Calculated properties

DFT-r2SCAN run on Cu Σ17(410) GB with S interstitials at both site 1 and site 3 finished: grain boundary segregation energy per defect = -1.34 eV, excess volume ΔV/A = 1.57 Å, grain boundary specific resistivity = 1.086 fΩ m²
PET-MAD (a learned potential) run on Σ17(223) grain boundary in Cu with Si in hole 1 and Si in hole 2 and its tight atom taken out finished: grain boundary segregation energy per defect = -0.377 eV, E_GB = 0.747 J/m^2, excess volume ΔV/A = 1.02 Å
DFT-r2SCAN run on O-doped Mo Σ17(530) grain boundary (interstitial site 3) finished: grain boundary segregation energy per defect = -2.28 eV, E_GB = 0.806 J/m^2, excess volume ΔV/A = 0.436 Å, grain boundary specific resistivity = 1.004 fΩ m²
DFT-r2SCAN run on (213̄0) grain boundary in ruthenium containing a monovacancy at its compressed site finished: grain boundary segregation energy per defect = -2.61 eV, E_GB = 1.97 J/m^2, excess volume ΔV/A = 0.293 Å, grain boundary specific resistivity = 0.6276 fΩ m²